When molybdenum substituting for zirconium in monoclinic ZrO2 (charge +1, spin 1/2, about C1 symmetry, nucleus: O with 1 Mo at 1.93 Å and 2 Zr at 2.15 to 2.24 Å, 1.93 Å from the atom with the most spin) is calculated with r2SCAN on HSE06 geometries, the nuclear quadrupole coupling constant of ¹⁷O is -2.87 MHz and the local spin population from Voronoi analysis is 0.027 electrons.
When a complex of magnesium substituting for hafnium and a missing oxygen atom in ferroelectric orthorhombic HfO2 (charge +1, spin 1/2, on the O site with 3 Hf at a mean 2.10 Å, about C1 symmetry, nucleus: O with 3 Hf at 2.04 to 2.23 Å, 2.56 Å from the atom with the most spin) is calculated with r2SCAN on HSE06 geometries (remark: this charge is never the stable one; the electron may be partly the host's own), the nuclear quadrupole coupling constant of ¹⁷O is 1.97 MHz and the local spin population from Voronoi analysis is 0.105 electrons.
We ran r2SCAN on HSE06 geometries on Y on Al's site next to Zr on Al's site in alpha-Al2O3 (R-3c) (charge 0, spin 1/2, about C3 symmetry, nucleus: O with 3 Al at 1.83 to 1.98 Å and 1 Zr at 2.05 Å, 2.05 Å from the atom with the most spin, mean of 3 alike) (remark: the sign means little, as η is near 1) and found that its nuclear quadrupole coupling constant of ¹⁷O is 2.61 MHz.
We ran r2SCAN on HSE06 geometries on a complex of carbon substituting for oxygen and strontium substituting for hafnium in ordered Hf0.5Zr0.5O2 (Pc) (polar orthorhombic phase, Hf and Zr in alternate (001) planes, charge -1, spin 1/2, on the O site with 2 Hf and 1 Zr at a mean 2.11 Å, about C1 symmetry, nucleus: O with 1 C at 1.45 Å, 2 Zr at 2.27 to 2.28 Å and 2 Hf at 2.28 to 2.60 Å, 1.45 Å from the atom with the most spin) and found that its nuclear quadrupole coupling constant of ¹⁷O is -6.99 MHz and its local spin population from Voronoi analysis is 0.087 electrons.